DFT results

compound & space group & system & theory & remark & result \\
\hline
monoclinic YAu$_{3}$Zn$_{9}$ & C2/m, no. 12 & - & r2SCAN meta-GGA & - & quadrupole asymmetry parameter for yttrium 0.00 \\
Tb3WO6(BO3) & P63 & Tb on W's site, in the growth that favours it most & r²SCAN with HSE06 band edges & - & formation energy E$_{f}$ of the defect with charge 0 for a Fermi level at the top of the valence band 5.73 eV; formation energy E$_{f}$ of the defect with charge -1 for a Fermi level at the top of the valence band 7.32 eV; formation energy E$_{f}$ of the defect with charge -2 for a Fermi level at the top of the valence band 9.03 eV; formation energy E$_{f}$ of the defect with charge -3 for a Fermi level at the top of the valence band 11.05 eV \\
hexagonal HfIr$_{3}$B$_{4}$ & P6$_{3}$/m, no. 176 & - & r2SCAN meta-GGA & - & principal EFG component V$_{zz}$ at the Ir site 10.8 ×10²¹ V/m²; quadrupole asymmetry parameter for iridium 0.48 \\
monoclinic Cs$_{2}$Na$_{2}$NpSe$_{4}$ & C2/m, no. 12 & - & r²SCAN+rVV10 & - & energy above the convex hull 54 meV atom⁻¹ \\
monoclinic SiS$_{2}$ & P2$_{1}$/c, no. 14 & manganese dopant on a silicon site, in the growth that favours it most & r²SCAN+rVV10 with HSE06 band edges & - & formation energy with the Fermi level at midgap 1.22 eV \\
rhombohedral Sr$_{3}$(BO$_{3}$)$_{2}$ & R-3c, no. 167 & at 300 K & r2SCAN meta-GGA & - & median heat-carrier MFP 2.1 nm; median relaxation time τ of the heat carriers 1.2 ps \\
hexagonal Ni$_{5}$P$_{4}$ & P6$_{3}$mc, no. 186 & - & r2SCAN meta-GGA & - & energy of the lowest plasmon mode 20.97 eV; width of the photon-energy range with hyperbolic dispersion 0.00 eV \\
cubic NaYRuH$_{6}$ & F-43m, no. 216 & at 300 K & r2SCAN meta-GGA & - & upper cut-off frequency enclosing 50% of the integrated spectral thermal conductivity κ(ω) for 100 nm grains 102 cm^-1; upper cut-off frequency enclosing 90% of the integrated spectral thermal conductivity κ(ω) for 100 nm grains 182 cm^-1 \\
Ba2ZnMoO6 & Fm-3m & Mo vacancy, in the growth that favours it most & r²SCAN with HSE06 band edges & - & formation energy E$_{f}$ of the defect with charge +2 for a Fermi level at the top of the valence band 2.82 eV \\
rhombohedral Sc$_{3}$MnCo$_{8}$ & R3m, no. 160 & - & r²SCAN + spin-orbit coupling & - & Mn orbital moment for magnetization along the c axis 0.016 μB; manganese orbital moment m$_{orb}$ for S ∥ a 0.015 μB \\
monoclinic CrRh & C2/m, no. 12 & - & r2SCAN meta-GGA & - & energy above the convex hull 38 meV atom⁻¹ \\
Ba2InSbSe5 & Cmc21 & - & r²SCAN + spin-orbit coupling & The undoped crystal's own electrons and holes change the coefficient by 10 μV/K or more up to 10¹⁸ per cm³ at 900 K, and the second set's often at heavier doping and lower temperature too. Those values hang on the gap, and on giving electrons and holes the same relaxation time. r2SCAN usually makes a gap too narrow. HSE06 gives these bands a gap of 1.45 eV & S$_{c}$ (undoped, 600 K) -40 μV K⁻¹; S$_{c}$ (undoped, 900 K) 143 μV K⁻¹ \\